Task: estimate the HSE06 with spin-orbit coupling result for BiGeTe₃ (R3̄).
Answer: SOC-included electronic gap at the HSE06 level 0.22 eV, E_inv (HSE06, negative for inverted bands) 0.22 eV and topological gap (HSE06) 0.00 eV

Task: estimate the HSE06 with spin-orbit coupling result for Sc₂GeTe₄ (R3̄m).
Answer: SOC-included electronic gap at the HSE06 level 1.03 eV, E_inv (HSE06, negative for inverted bands) 1.22 eV and topological gap (HSE06) 0.00 eV

Task: estimate the HSE06 with spin-orbit coupling result for HfTe4 (P4/mcc).
Answer: SOC-included electronic gap at the HSE06 level 0.00 eV and topological gap (HSE06) 0.00 eV

Task: estimate the HSE06 with spin-orbit coupling result for SnTe₅ (P2/m).
Answer: SOC-included electronic gap at the HSE06 level 0.00 eV and topological gap (HSE06) 0.00 eV

Task: estimate the HSE06 with spin-orbit coupling result for SrSbO2Cl (Cmcm).
Answer: SOC-included electronic gap at the HSE06 level 4.20 eV and topological gap (HSE06) 0.00 eV

Task: estimate the HSE06 with spin-orbit coupling result for Cd₂SiTe₄ (I4̄).
Answer: SOC-included electronic gap at the HSE06 level 1.45 eV, E_inv (HSE06, negative for inverted bands) 1.58 eV and topological gap (HSE06) 0.00 eV

Q: What does HSE06 with spin-orbit coupling give for ikunolite (Bi₄S₃)?
A: The SOC-included electronic gap at the HSE06 level is 0.00 eV and the topological gap (HSE06) is 0.00 eV.

Q: What does HSE06 with spin-orbit coupling give for Cd₃Se₂S (Cc)?
A: The SOC-included electronic gap at the HSE06 level is 1.59 eV.

Q: What does HSE06 with spin-orbit coupling give for pyrite-type magnesium peroxide?
A: The SOC-included electronic gap at the HSE06 level is 6.33 eV and the topological gap (HSE06) is 0.00 eV.

Task: estimate the HSE06 with spin-orbit coupling result for Bi2GeTe4 (R-3m).
Answer: SOC-included electronic gap at the HSE06 level 0.12 eV and E_inv (HSE06, negative for inverted bands) 0.12 eV

Task: estimate the HSE06 with spin-orbit coupling result for Sb₃Se₂S (P3̄m1).
Answer: SOC-included electronic gap at the HSE06 level 0.00 eV and E_inv (HSE06, negative for inverted bands) -0.37 eV

Q: What does HSE06 with spin-orbit coupling give for As₃Te₂S (P3̄m1)?
A: The SOC-included electronic gap at the HSE06 level is 0.13 eV and the E_inv (HSE06, negative for inverted bands) is -0.18 eV.